Computed values

Na5VWS8 [P-4]
functional: HSE06
theoretical direct gap Eg^dir: 2.12 eV

Mg9Te2Se5S2 [Pmn21]
functional: r²SCAN
total magnetic moment per atom: 0.00 Bohr magnetons per atom

cubic SnTe
functional: HSEsol
formation enthalpy: -0.28 eV per atom
experiment: formation enthalpy -59.4 kJ/mol

La4In2O4Te3 [I4/mmm]
functional: r²SCAN
density ρ: 6.27 g/cm³
formation energy with respect to competing phases: 56 meV atom⁻¹
atomization energy per atom: 5.53 eV per atom

W4Mo3As14Te14 [P3]
functional: optB86b-vdW
formation enthalpy: -0.05 eV per atom

Cs2CoAl4Si2 [I4/mmm]
functional: r2SCAN+rVV10
G: 28 GPa
E-modulus: 65 GPa

K2ZnZrSe3S [Cm]
functional: DD-r2SCANH with spin-orbit coupling
theoretical VBM–CBM gap: 1.73 eV

Ti3Mo4 [R-3m]
functional: r²SCAN
formation enthalpy: -0.10 eV per atom

Ba2Fe2O5 [Cccm]
functional: r2SCAN+U
bulk elastic modulus: 113 GPa

ScAlN2 [P3m1]
functional: HSE06
total magnetic moment per atom: 0.00 Bohr magnetons per atom

Ga4AsP3 [P-43m]
functional: r2SCANh
theoretical VBM–CBM gap: 2.03 eV
experiment: GaP0.75As0.25 (alloy, F-43m): band gap 2.12 eV (300 K, indirect, single-crystal epitaxial film, optical measurement)

Si2C2H [P-3m1]
functional: r2SCAN+rVV10
total magnetic moment per atom: 0.00 Bohr magnetons per atom

KMgBi [P4/nmm]
functional: r2SCAN+rVV10
formation enthalpy: -0.62 eV per atom

Hf3GeN2 [P6_3/mmc]
functional: r2SCAN+rVV10
formation enthalpy: -1.48 eV per atom

K4IrCuSn9 [Fmm2]
functional: r2SCAN+rVV10
total magnetic moment per atom: 0.00 Bohr magnetons per atom

Cs2Cd2O3 [C2/m]
functional: DD-r2SCANH with spin-orbit coupling
DD-r²SCANH direct–fundamental gap difference Eg,dir − Eg: 0.09 eV

BaSr2Sn2O7 [P4_2/mnm], carriers: electrons
functional: HSE06
minimum direct CB1–CB2 splitting near the CBM (HSE06, up to 5 eV): 0.11 eV

NaLi2Mg6Ga3Te12 [P1]
functional: HSE06
theoretical VBM–CBM gap: 1.49 eV

CsBa2W2ReO12 [P2/c]
functional: r²SCAN
density ρ: 5.88 g/cm³
formation energy with respect to competing phases: 11 meV atom⁻¹
atomization energy per atom: 6.05 eV per atom

Sr2Zr3N5 [P2_1/m]
functional: r²SCAN
total magnetic moment per atom: 0.00 Bohr magnetons per atom

K2Y3BO4N2 [R-3m]
functional: r2SCAN0
formation enthalpy: -2.55 eV per atom

L12 MnNi3 [Pm-3m]
functional: r²SCAN
bulk elastic modulus: 190 GPa

MgZnAl4O8 [R3m]
functional: r²SCAN
total magnetic moment per atom: 0.00 Bohr magnetons per atom

Zn2Ti3Se2S6 [P4332]
functional: HSE06
theoretical direct gap Eg^dir: 0.62 eV